Calculated properties

B1 magnesium oxide, Li_Mg–N_O complex, charge +3, spin 1/2, about Cs symmetry, nucleus: Mg with 6 O at 2.03 to 2.42 Å, 3.23 Å from the atom with the most spin, mean of 2 alike by PBEsol on HSE06 geometries (remark: the isotropic part lacks core polarization) → isotropic part of the ²⁵Mg hyperfine tensor -0.36 MHz, ²⁵Mg axial hyperfine parameter b (A∥ = a + 2b) -0.17 MHz
ferroelectric orthorhombic hafnium oxide, Mg_Hf–Mg_Hf complex, charge -1, spin 1/2, about C1 symmetry, nucleus: Mg with 7 O at 1.95 to 2.35 Å, part of the defect, 2.06 Å from the atom with the most spin by DD-PBE0 on HSE06 geometries (remark: this charge is never the stable one; the electron may be partly the host's own; the isotropic part lacks core polarization) → isotropic part of the ²⁵Mg hyperfine tensor 0.92 MHz, ²⁵Mg axial hyperfine parameter b (A∥ = a + 2b) -0.30 MHz
wurtzite aluminum nitride (space group P6_3mc, hexagonal), Mg_Al–V_Al complex, charge 0, spin 1, about Cs symmetry, nucleus: Mg with 4 N at 2.01 to 2.06 Å, part of the defect, 3.11 Å from the atom with the most spin by DD-PBE0 on HSE06 geometries (remark: the ground state is unsure; may be spin-contaminated; the isotropic part lacks core polarization) → isotropic part of the ²⁵Mg hyperfine tensor -1.77 MHz, ²⁵Mg axial hyperfine parameter b (A∥ = a + 2b) 0.24 MHz